Simulation summary

When SrRh2InSi (strontium rhodium indium silicide) (space group P4/nmm, tetragonal) is calculated with r2SCAN, the σ_abs/V for a small spherical nanoparticle in water at λ = 400–700 nm is 21 μm²/μm³ and the σ_abs/V for a small spherical nanoparticle in water at λ = 700–1350 nm is 5.0 μm²/μm³. We ran r2SCAN on BaPtAuAs2 (barium platinum gold arsenide) (space group P4/nmm, tetragonal) and found that its σ_abs/V for a small spherical nanoparticle in water at λ = 400–700 nm is 20 μm²/μm³ and its σ_abs/V for a small spherical nanoparticle in water at λ = 700–1350 nm is 7.6 μm²/μm³. When Pd2IrSe6 (palladium iridium selenide) (space group C2/m, monoclinic) is calculated with r²SCAN+rVV10, the σ_abs/V for a small spherical nanoparticle in water at λ = 400–700 nm is 17 μm²/μm³ and the σ_abs/V for a small spherical nanoparticle in water at λ = 700–1350 nm is 4.4 μm²/μm³. We ran r2SCAN on ScPdSn2 (space group P4/mmm) and found that its σ_abs/V for a small spherical nanoparticle in water at λ = 400–700 nm is 14 μm²/μm³ and its σ_abs/V for a small spherical nanoparticle in water at λ = 700–1350 nm is 5.7 μm²/μm³. We ran r²SCAN+rVV10 on Zn2InSb2 (zinc indium antimonide) (space group I4/mmm, tetragonal) and found that its σ_abs/V for a small spherical nanoparticle in water at λ = 400–700 nm is 9.2 μm²/μm³ and its σ_abs/V for a small spherical nanoparticle in water at λ = 700–1350 nm is 7.4 μm²/μm³. When the Co-Pt compound CoPt (space group Cmcm, orthorhombic) is calculated with r2SCAN, the σ_abs/V for a small spherical nanoparticle in water at λ = 400–700 nm is 11 μm²/μm³ and the σ_abs/V for a small spherical nanoparticle in water at λ = 700–1350 nm is 3.4 μm²/μm³. We ran r2SCAN on the Pt-Ag compound PtAg3 (space group P4/mmm, tetragonal) and found that its σ_abs/V for a small spherical nanoparticle in water at λ = 400–700 nm is 24 μm²/μm³ and its σ_abs/V for a small spherical nanoparticle in water at λ = 700–1350 nm is 4.2 μm²/μm³. We ran r2SCAN on Mn3Co2 (space group R-3m) and found that its σ_abs/V for a small spherical nanoparticle in water at λ = 400–700 nm is 9.9 μm²/μm³ and its σ_abs/V for a small spherical nanoparticle in water at λ = 700–1350 nm is 3.7 μm²/μm³. We ran r2SCAN on the Hf-Cr-Zn compound Hf4CrZn3 (space group P4/mmm, tetragonal) and found that its σ_abs/V for a small spherical nanoparticle in water at λ = 400–700 nm is 12 μm²/μm³ and its σ_abs/V for a small spherical nanoparticle in water at λ = 700–1350 nm is 4.4 μm²/μm³. When the La-In compound LaIn3 (space group Pm-3m, cubic) is calculated with r2SCAN, the σ_abs/V for a small spherical nanoparticle in water at λ = 400–700 nm is 17 μm²/μm³ and the σ_abs/V for a small spherical nanoparticle in water at λ = 700–1350 nm is 3.3 μm²/μm³. We ran r2SCAN on the Ba-Ca-Au-In compound BaCaAu2In (space group I-4m2, tetragonal) and found that its σ_abs/V for a small spherical nanoparticle in water at λ = 400–700 nm is 28 μm²/μm³ and its σ_abs/V for a small spherical nanoparticle in water at λ = 700–1350 nm is 7.0 μm²/μm³. We ran r2SCAN on Sr4Au (space group Pm-3m) and found that its σ_abs/V for a small spherical nanoparticle in water at λ = 400–700 nm is 68 μm²/μm³ and its σ_abs/V for a small spherical nanoparticle in water at λ = 700–1350 nm is 6.3 μm²/μm³. We ran r2SCAN on the Sc-Ru-Rh compound Sc2RuRh (space group Fm-3m, cubic) and found that its σ_abs/V for a small spherical nanoparticle in water at λ = 400–700 nm is 18 μm²/μm³ and its σ_abs/V for a small spherical nanoparticle in water at λ = 700–1350 nm is 7.0 μm²/μm³. When Pd8Sb (space group I4/mmm) is calculated with r2SCAN, the σ_abs/V for a small spherical nanoparticle in water at λ = 400–700 nm is 18 μm²/μm³ and the σ_abs/V for a small spherical nanoparticle in water at λ = 700–1350 nm is 3.8 μm²/μm³. When NiPSe (space group Pmn2_1, orthorhombic) is calculated with r2SCAN, the σ_abs/V for a small spherical nanoparticle in water at λ = 400–700 nm is 12 μm²/μm³ and the σ_abs/V for a small spherical nanoparticle in water at λ = 700–1350 nm is 7.6 μm²/μm³. We ran r2SCAN on the Ca-Sc-Au-In compound CaSc2Au4In (space group R-3m, rhombohedral) and found that its σ_abs/V for a small spherical nanoparticle in water at λ = 400–700 nm is 20 μm²/μm³ and its σ_abs/V for a small spherical nanoparticle in water at λ = 700–1350 nm is 5.1 μm²/μm³. We ran r2SCAN on the Mg-Zr-Cu compound Mg14ZrCu (space group Amm2, orthorhombic) and found that its σ_abs/V for a small spherical nanoparticle in water at λ = 400–700 nm is 10 μm²/μm³ and its σ_abs/V for a small spherical nanoparticle in water at λ = 700–1350 nm is 2.3 μm²/μm³. When the Zr-Fe-Ag compound Zr2FeAg (space group P4/mmm, tetragonal) is calculated with r2SCAN, the σ_abs/V for a small spherical nanoparticle in water at λ = 400–700 nm is 17 μm²/μm³ and the σ_abs/V for a small spherical nanoparticle in water at λ = 700–1350 nm is 6.4 μm²/μm³. When LaPdCuAs2 (space group I-4m2) is calculated with r2SCAN, the σ_abs/V for a small spherical nanoparticle in water at λ = 400–700 nm is 18 μm²/μm³ and the σ_abs/V for a small spherical nanoparticle in water at λ = 700–1350 nm is 6.7 μm²/μm³. When Ti3NbPd (space group C2/m) is calculated with r2SCAN, the σ_abs/V for a small spherical nanoparticle in water at λ = 400–700 nm is 14 μm²/μm³ and the σ_abs/V for a small spherical nanoparticle in water at λ = 700–1350 nm is 4.0 μm²/μm³. We ran r2SCAN on Pd2SbO6 (space group P42/mnm) and found that its σ_abs/V for a small spherical nanoparticle in water at λ = 400–700 nm is 11 μm²/μm³ and its σ_abs/V for a small spherical nanoparticle in water at λ = 700–1350 nm is 13 μm²/μm³. When YFeGe (space group I4/mmm) is calculated with r2SCAN, the σ_abs/V for a small spherical nanoparticle in water at λ = 400–700 nm is 17 μm²/μm³ and the σ_abs/V for a small spherical nanoparticle in water at λ = 700–1350 nm is 6.6 μm²/μm³. When the Ba-Pd-Sn compound BaPd5Sn3 (space group Cmcm, orthorhombic) is calculated with r2SCAN, the σ_abs/V for a small spherical nanoparticle in water at λ = 400–700 nm is 25 μm²/μm³ and the σ_abs/V for a small spherical nanoparticle in water at λ = 700–1350 nm is 5.4 μm²/μm³. When the Ta-Ni-Zn compound TaNi6Zn5 (space group Cmmm, orthorhombic) is calculated with r2SCAN, the σ_abs/V for a small spherical nanoparticle in water at λ = 400–700 nm is 13 μm²/μm³ and the σ_abs/V for a small spherical nanoparticle in water at λ = 700–1350 nm is 3.8 μm²/μm³.